First-principles data

compound  symmetry  system  method  result
Ti-Ru-Zn compound Ti5Ru4Zn  P4/mmm, #123  -  r²SCAN  phonon energy at which the cumulative resistivity at 77 K reaches 50% of its total 23 meV
AgHf2TeO8  Cmmm, #65  evaluated at temperature T = 600 K  r²SCAN  κ_L,a 6.6 W/(m·K); κ_lat (b axis) 6.4 W/(m·K); κ_L along c 6.0 W/(m·K)